We ran PET-OMAD-S (machine-learned potential) on the (0 0 1) surface of W$_{2}$V in Fmmm (film 13.0 angstroms in thickness) and found that its specific surface energy is 3.27 J/m².